{"formula": "Pb3WO6", "sg": "Fm-3m", "case": "at 6 GPa", "xc": "PBEsol", "computed band gap [eV]": 0.00}
{"formula": "MgHg5Te6 (magnesium mercury telluride)", "sg": "P3m1", "xc": "HSE06", "computed band gap [eV]": 0.25}